Simulation summary

CuSiB6 (space group Cmce)
functional: r2SCAN meta-GGA
average volume per atom: 8.9 A^3/atom

Gd$_2$MgB$_4$O$_{10}$ (space group P2$_1$/c)
functional: r2SCAN meta-GGA
average volume per atom: 9.2 A^3/atom